The reaction Si-H* + SiH3(NiPr2) → Si-NiPr2* + SiH4 (ligand's swap with surface hydrogen) on Si(100)-(2×1), with one H on each dimer atom (1.18 nm² cell) was studied in r²SCAN+rVV10, where its ΔZPE (adsorbed reactants → transition state) equals -0.03 eV, its vibrational zero-point contribution to the saddle-point energy relative to the reactants at infinite separation equals -0.03 eV, its ZPE correction to the pre-reaction adsorption energy equals 0.01 eV and its ZPE contribution to ΔE_rxn (separated products relative to separated reactants) equals -0.07 eV. The reaction AlMe3 → AlMe2* + Me* (dissociative adsorption) on bare siloxane-terminated α-quartz SiO2(0001) (in-plane supercell area of 1.44 nm²) was studied in r²SCAN+rVV10, where its ΔZPE (adsorbed reactants → transition state) equals 0.05 eV, its vibrational zero-point contribution to the saddle-point energy relative to the reactants at infinite separation equals 0.13 eV and its ZPE correction to the pre-reaction adsorption energy equals 0.07 eV.